{"compound": "substitutional Mn on Ni sites at the (111) twin boundary of MnP-type NiSi", "system": "solute coverage of one atom per 1.14 nm²", "method": "r²SCAN", "remark": "not checked against measurements", "segregation energy from a substitutional site in bulk NiSi (negative if bound) (most stable site) [eV]": -0.33}